Simulation summary

Cu2MgTiS4 (I-42m) was studied in r²SCAN, where its shear modulus equals 21.8 GPa, its Young's modulus equals 59.7 GPa, its Poisson ratio equals 0.37, its density equals 3.47 g/cm³, its hydrostatic bulk modulus equals 77.4 GPa and its universal anisotropy index equals 0.59. CsGeSbBr6 (P312) was studied in r²SCAN+rVV10, where its hole mass (in the ab plane) equals 17 m_e and its hole mass (along c) equals 22 m_e. Within r²SCAN, Ca2Ni4CuGe3 (P-4m2) is found to have a permittivity at 633 nm (ε1) of -7.2 and a permittivity at 633 nm (ε2) of 14. Within r²SCAN, PdPtZn2 (P4/mmm) is found to have a quadrupole coupling size (Zn) of 6.02 MHz and a highest NQR line (Zn) of 1.81 MHz. FeCo3 (Fm-3m) was studied in r²SCAN, where its shear modulus equals 103 GPa, its Young's modulus equals 264 GPa, its Poisson ratio equals 0.28, its density equals 8.64 g/cm³, its hydrostatic bulk modulus equals 204 GPa and its universal anisotropy index equals 1.0. NiPt3 (Pmm2) was studied in r²SCAN, where its nearest neighbours (Ni–Pt) equals 2.67 Å and its nearest neighbours (Pt–Pt) equals 2.69 Å. Yb2CuGe6 (Amm2) was studied in r²SCAN, where its electrons per atom (filled shells, Ge 4s) equals 1.3, its band centre from the Fermi level (filled shells, Ge 4s) equals -8.51 eV, its electrons per atom (filled shells, Ge 4p) equals 2.7 and its band centre from the Fermi level (filled shells, Ge 4p) equals -3.24 eV. CaLa3Rh (Pm-3m) was studied in r²SCAN, where its colour CIELAB (L*) equals 78, its colour CIELAB (a*) equals 1, its colour CIELAB (b*) equals 2 and its colour CIELAB (C*) equals 2. Within r²SCAN, Rb2SOF4 (Cmcm) is found to have a mean electron effective mass of 3.00 m_e. CuPtSbS3 (P212121) was studied in r²SCAN, where its hole mass (along c) equals 1.1 m_e, its hole mass (along a) equals 1.1 m_e and its hole mass (along b) equals 1.1 m_e. Within r²SCAN, Y2SiB3 (Fmmm) (remark: metallic, and in good metals electrons carry most of the heat) is found to have a bulk over shear modulus of 1.08, a longitudinal sound speed of 8.23 km/s, a transverse sound speed of 5.30 km/s, a mean sound speed of 5.82 km/s, a Debye temperature of 724 K and a minimum lattice thermal conductivity of 1.8 W/(m K). BaPd4In6 (I-42m) was studied in r²SCAN, where its plasma frequency equals 3.02 eV, its rms Fermi velocity equals 3.74 ×10⁵ m/s, its resistivity times mean free path equals 21.8 ×10⁻¹⁶ Ω m², its lowest plasma frequency equals 2.85 eV, its highest plasma frequency equals 3.09 eV and its resistivity times mean free path along best axis equals 20.8 ×10⁻¹⁶ Ω m². Within r²SCAN, ZrNiSi (P21/m) is found to have a permittivity at 633 nm (ε1) of 5.5 and a permittivity at 633 nm (ε2) of 22. Within r²SCAN, La2CuZn4Ga3 (P-4m2) is found to have an electrons per atom (filled shells, Zn 3d) of 9.9, a band centre from the Fermi level (filled shells, Zn 3d) of -7.38 eV, an electrons per atom (filled shells, Ga 4s) of 1.4, a band centre from the Fermi level (filled shells, Ga 4s) of -6.45 eV, an electrons per atom (filled shells, Ga 4p) of 2.9 and a band centre from the Fermi level (filled shells, Ga 4p) of -2.37 eV. Within r²SCAN, Zr2Mo3Ir (P6_3/mmc) is found to have a unscreened plasma energy of free electrons of 4.15 eV, a lowest plasmon of 20.59 eV, a plasmonic quality −ε1/ε2 at 633 nm of 0.01, a sunlight absorbed by an opaque piece of 37 %, a daylight through a 10 nm film of 15 % and a width of hyperbolic range of 0.00 eV. Within r²SCAN, Ti2Ni2Pt (P4/mbm) is found to have a states at Fermi level with spin-orbit coupling of 0.57 per eV per atom and a cohesive energy with spin-orbit coupling of 5.37 eV/atom. Within r²SCAN, Gd2MoO3(SeO3)3 (P-1) is found to have a shear modulus of 37.6 GPa, a Young's modulus of 97.2 GPa, a Poisson ratio of 0.29, a density of 5.73 g/cm³, a hydrostatic bulk modulus of 76.9 GPa and a universal anisotropy index of 1.4. Within r²SCAN+rVV10, C10H12Cl2N2Si (C2/c) is found to have a volume of 11 Å³/atom. CaMg6In2 (P4/mmm) was studied in r²SCAN, where its resistivity times mean free path along worst axis equals 23.2 ×10⁻¹⁶ Ω m². Within r²SCAN, Pd9PtBi2 (P4/mmm) is found to have a states at the Fermi level of 0.63 per eV per atom. YPd2Sn (P6_3/mmc) was studied in r²SCAN, where its nearest neighbours (Pd–Sn) equals 2.74 Å and its nearest neighbours (Y–Pd) equals 3.00 Å. GdCrIrO6 (P-31c) was studied in r²SCAN+U, where its formation energy equals -2.1 eV/atom. GaBF4 (I-42m) was studied in r²SCAN, where its energy above hull equals 29 meV/atom, its cohesive energy equals 4.71 eV/atom and its density equals 2.83 g/cm³. Within r²SCAN+U shifted to the HSE06 gap, Sc2GaVO6 (R3) is found to have an onset of direct absorption at 1 per μm of 3.20 eV, a computed onset above band gap of 0.06 eV, an onset of direct absorption at 10 per μm of 5.36 eV, a direct absorption at 589 nm of 0.00 per μm and an efficiency of an ideal solar cell 0.5 μm thick by direct absorption of 1.2 %.